{"formula": "rutile-phase TiO2 containing 2 Mg and 4 Sb in place of Ti atoms per 12 formula units", "case": "lowest arrangement found, stress-free, space group Pmmn", "xc": "r2SCAN+rVV10", "remark": "not checked against measurements", "calculated band gap [eV]": 2.50}
{"formula": "clean (110) facet of InAs", "case": "etch step *AsH + HF(g) → F (on 1 In) + *AsH-H (HF splitting its H-F bond; once the site has reacted with 1 HF), simulation cell of 1.57 nm²", "xc": "r2SCAN+rVV10", "remark": "its k-points omit Γ, so the gap may be too wide", "E_HOMO (slab, before reaction, vs. vacuum) [eV]": -5.65, "pre-reaction lowest unoccupied energy level of the slab with respect to vacuum [eV]": -3.93}
{"formula": "adsorbate-free rutile-type SnO2(110)", "case": "reaction Sn(tfac)3* + Htfac(g) → Sn(tfac)4* + H* (on O) (tfac = trifluoroacetylacetonate) at a top Sn atom (originally bonded to 5 O), surface area of 1.29 nm² per cell", "xc": "HSE06-D3(BJ)//r2SCAN+rVV10", "remark": "not checked against measurements; a state may be metastable; crowded by its periodic images; sensitive to the slab's thickness", "reaction energy of ligand uptake [eV]": -0.69}
{"formula": "2H-MoSe2 (P63/mmc) with S on 6.25% of the Se sites (2.0×10²¹ cm⁻³)", "case": "bulk layered crystal, periodic array of neutral dopants, at the undoped r2SCAN+rVV10 lattice, no spin-orbit coupling", "xc": "r2SCAN on r2SCAN+rVV10 geometries", "remark": "not checked against measurements", "number of free carriers each dopant contributes to the host bands": 0.00}
{"formula": "interstitial O beneath the TiN(100) surface", "case": "most favorable subsurface site in the top 2.15 Å for the most weakly adsorbed atom at a coverage of 5.6 O atoms per nm² (4 per supercell), the rest left on the surface", "xc": "rev-vdW-DF2", "remark": "this method missed its lab check on pure metals; a host atom moved far off its site; reference state: metastable, as a structure with a displaced host atom lies lower", "relative energy vs. surface O [eV]": 2.39}
{"formula": "InGaZnO4:Tl (R3m, 11.1% substitution on the Zn site, [Tl] = 1.4×10²¹ cm⁻³)", "case": "Ga and Zn on separate crystal planes, periodically arranged neutral dopants, cell fixed to the undoped r2SCAN one, spin-orbit interaction omitted", "xc": "LAK on r2SCAN geometries", "remark": "the same calculation in HSE06 missed its lab check", "m*_opt ∥ c (undoped host, rigid bands, same n) [m0]": 0.518, "optical effective mass perpendicular to the c axis (undoped host, rigid bands, same electron concentration) [m0]": 0.444}
{"formula": "otherwise H-covered Si0.75Ge0.25(001)-2×1, strained to the lattice of Si (−1.0%)", "case": "reaction Cl* + H* → HCl(g) (recombinative desorption) at neighbouring atoms of two dimers in one row (Si-Cl and Ge-H), 2.36 nm² cell", "xc": "HSE06-D3(BJ)//r2SCAN+rVV10", "remark": "r2SCAN+rVV10 missed its lab check on barriers; a lower path may exist; one random arrangement of the alloy; the saddle may be that of another motion", "forward activation energy [eV]": 2.77, "Ea,rev (from adsorbed products) [eV]": 0.11, "Ea,overall incl. desorption (largest energy increase from any state to a later one) [eV]": 2.92}
{"formula": "Ir", "sg": "Fm-3m, No. 225", "case": "Cu randomly substituted for Ir, c = 5.8/100 per lattice site, no phonons, direction-averaged", "xc": "PBEsol + Kubo-Greenwood", "residual (zero-temperature) resistivity [uOhm cm]": 20.6, "residual electrical resistivity normalized by defect concentration [μΩ cm per % of sites]": 3.6}
{"formula": "wurtzite BeO", "case": "interstitial In diffusion, path: the lowest for long-range travel, charge +1", "xc": "r²SCAN", "remark": "a rival form or path lies close; not checked against measurements", "migration volume ΔVm = ∂Em/∂P [Å³]": 4.1, "slope of migration energy vs. tensile biaxial strain in the (001) plane [meV/%]": -1, "min. dE_m/dε over orientations (uniaxial stress ∥ [100], tensile ε > 0) [meV/%]": -14, "(∂Em/∂ε)_max over orientations, uniaxial stress along [100], tension positive [meV/%]": 20}
{"formula": "hydroxylated (0001) surface of α-Al2O3 at a bridging OH coverage of 15.3 nm⁻²", "case": "band of the antisymmetric Al-C stretch of CH3 bonded to Al (mixed with the rock of CH3 bonded to Al; the higher in wavenumber of 2 such; 2 modes per cell) at the reacting site after the step O-SiMe3* + Al2Me6 → O-Al2Me5* + SiMe4 (earlier: SiMe3(NMe2) binds at O-H and loses NMe2 as HNMe2), in-plane cell area of 1.4 nm²", "xc": "PBEsol", "remark": "not checked against measurements; the product may have lower forms", "IR intensity per cell from the dynamic dipole normal to the surface [km/mol]": 5.1}
{"formula": "pristine monoclinic HfO2(001)", "case": "C atom (in C5HF6O2; bonded to 3 F and C; C-F 1.32 to 1.41 Å, C-C 1.56 Å) of reacted hexafluoroacetylacetone (enol) (split into C5HF6O2 (on Hf and O) and H (on O)), θ = 0.95 nm⁻²", "xc": "r2SCAN+rVV10", "remark": "the surface is metastable, as it has a lower form; other products may be lower", "height z (z = 0 at the top heavy atom of the adsorbate-free surface) [Å]": 1.7}
{"formula": "Pca2_1 Hf0.5Zr0.5O2 (001) slab in vacuum (6 cation layers)", "case": "polar axis c, Hf and Zr in alternate planes, 1×2 cell, with 2 × (OH⁻ added on the positive face and H⁺ added on the negative face), doped with 1 N for O and 1 F for O per 53 Å² cell, dopants in the outermost cation layer at the polarization's positive face", "xc": "one-shot HSE06 on r2SCAN+rVV10 orbitals and geometries", "remark": "not checked against measurements; includes a lasting rearrangement of the host", "solution energy of N taking up HF and NH3 and giving off H2O [eV per N]": 0.102}
{"formula": "non-crystalline SiOₓ of composition x = 1.75 (Si40O70 cell)", "case": "one He atom", "xc": "transition-state theory on r2SCAN on r2SCAN+rVV10 geometries", "remark": "not checked against measurements; the glass is a bond-switching model; uncertain by an order of magnitude or more; a real film may be far more permeable", "5-cell median of log₁₀ permeability at 25 °C in the dilute limit, with permeability in mol·m/(m²·s·Pa)": -18.2, "5-cell median of log₁₀ permeability at 200 °C in the dilute limit, with permeability in mol·m/(m²·s·Pa)": -16.4, "5-cell median of log₁₀ permeability at 400 °C in the dilute limit, with permeability in mol·m/(m²·s·Pa)": -15.4, "5-cell median of log₁₀ permeability at 900 °C in the dilute limit, with permeability in mol·m/(m²·s·Pa)": -14.4}
{"formula": "the aqueous cleavage of the W-N bond of WO2(OH)-NHWO2OH (a cluster model of the oxidised surface of a nitride of W) by HCl", "case": "3 further explicit waters, etchant at 1 mol/L, its parts already together, a path on which the metal first binds the new group", "xc": "PBE0-D3(BJ)/SMD//B3LYP-D4", "remark": "this method missed its lab check; the change with temperature is unreliable; the metal has fewer neighbors than in many solids, so may react far more easily than its film; the metal may hold too few waters; ωB97M-V's barriers on metals are below measured ones; forms with a further bridge, which can be much lower, were left out", "log10 of the pseudo-first-order Eyring rate constant per bond in s⁻¹ at 80 °C and 1 mol/L preassociated etchant": 9.5}
{"formula": "amorphous Ga-Zn oxide (Ga:Zn = 1:2)", "case": "O atom (bonded to 1 Ga and 3 Zn; to 1 Ga and 2 Zn without the defect; 3.73 Å from the defect) at interstitial H (charge +1; as a hydroxyl; nearest metals Zn at 2.4 Å, Zn at 2.4 Å, Zn at 2.4 Å, Ga at 2.6 Å and Zn at 2.8 Å)", "xc": "HSE06 on r2SCAN geometries", "remark": "such values missed their lab check; a learned potential made the glass; includes a lasting rearrangement of the glass", "¹⁷O quadrupolar coupling constant C_Q [MHz]": -2.37}
{"formula": "HfSiO4/Si(001) interface with a nearby oxygen vacancy", "case": "bottom Si(001)/a-HfSiO4 interface #2, 2.9 Å into the a-HfSiO4, site bonded to 3 Hf", "xc": "HSE06", "remark": "one site in one model; shallow levels aren't counted; includes a wider rearrangement of the stack; a lower structure may be missing", "equilibrium trap charge state with EF at Ev of Si [e]": 2, "defect charge state with the Fermi level at the Si conduction band edge [e]": 0.00}
{"formula": "C_Si defect near the SiO2/4H-SiC(11-20) interface after nitridation of the SiO2", "case": "0.9 Å into the 4H-SiC from interface 1, at a site bonded to 1 C + 2 N + 1 O", "xc": "HSE06", "remark": "one site in one model; one charge is only metastable; this method missed its lab check; includes rebonding", "optical transition level for charge -2 → -1 above EV of 4H-SiC [eV]": 2.14, "relaxation energy after the vertical transition from charge -2 to -1 [eV]": 1.70, "mass-weighted displacement ΔQ between charge states -1 and -2 [amu^½ Å]": 7.3}
{"formula": "attack of OH⁻, accompanied by N(CH3)4⁺, that cleaves the Si–Ge bond of SiH(GeH3)2-GeH3 (a molecular model of SiGe) in water", "case": "3 additional explicit water molecules, 1 M preassociated etchant, associative pathway", "xc": "PBE0-D3(BJ)/SMD//B3LYP-D4", "remark": "this method missed its lab check; no saddle was found, so a constrained structure stands in for it", "Gibbs free energy of TS2 (Si–Ge bond cleavage) relative to the separated reactants at 25 °C [kJ mol⁻¹]": 45.5}
{"formula": "single-layer GaSe-structured InS atop a polar single layer of α-In2Se3-structured Ga2Se3", "case": "1×1 on 1×1 cells, the polar layer strained to fit, as the polar layer's dipole switches from away from GaSe-type InS to toward it", "xc": "rev-vdW-DF2 with spin-orbit coupling", "remark": "not checked against measurements", "change in the mean electrostatic potential at GaSe-type InS's atoms relative to the polar layer's [V]": 0.946}
{"formula": "α-cristobalite SiO2(101) with 4.9 single silanols per nm²", "case": "band of the skeletal bend at C bonded to three C and Hf (mixed with the skeletal bend at Hf bonded to six C and two O; skeletal bend at CH bonded to two C and Hf; the lower in wavenumber of 2 such; one mode per cell) at the reacting site after the step O-H* + Hf(MeCp)2Me(OMe) → O-Hf(MeCp)Me(OMe)* + MeCpH, 1.6 nm² cell", "xc": "rev-vdW-DF2", "remark": "not checked against measurements; the product may have lower forms", "IR intensity per cell from the dynamic dipole normal to the surface [km/mol]": 0.0}
{"formula": "Ar at the Σ13 (320)[001] symmetric tilt grain boundary in fcc Cu", "case": "one solute atom per 0.69 nm²", "xc": "RPBE", "remark": "only its sign in r2SCAN was checked against measurements", "change in Griffith work of interfacial separation per solute atom (Rice-Wang, negative if embrittling), solute at the energetically preferred site on either fracture surface [eV]": -4.26}
{"formula": "amorphous Ga-Zn mixed oxide with a molar Ga-to-Zn ratio of 2:1", "case": "Zn atom (bonded to 3 O; to 4 O without the defect; 2.42 Å from the defect) at interstitial H (charge -1; as a hydroxyl; nearest metals Ga at 2.3 Å, Zn at 2.4 Å, Ga at 2.5 Å, Ga at 2.5 Å and Zn at 2.7 Å)", "xc": "r²SCAN", "remark": "not checked against measurements; a learned potential made the glass; metals trap two of the electrons; includes a lasting rearrangement of the glass; without the cell's charged background, about 0.2 eV higher per unit of positive charge; with the core hole its sign may differ", "Zn 1s binding energy shift without final-state effects, relative to the Zn average in the defect-free film [eV]": 1.00, "defect-induced initial-state shift in the Zn 1s binding energy of the same atom [eV]": 1.59}
{"formula": "interstitial Rh in a bond-switching model of normal-density amorphous SiO2", "case": "averaged over the lowest-energy site in each cell", "xc": "r²SCAN", "remark": "not checked against measurements; the glass is a bond-switching model; inside a band", "trap level Et − Ev (3+/2+) [eV]": -1.58}
{"formula": "HfC", "sg": "Fm-3m, No. 225", "case": "Li diffusion by exchange with a vacancy, substitutional on the Hf site, paired with V_Hf", "xc": "RPBE on r2SCAN geometries", "remark": "not checked against measurements; activation energies built on it missed their lab check", "3D migration barrier [eV]": 4.72, "highest saddle-point energy for solute jumps, relative to the most stable solute–vacancy pair [eV]": 1.92}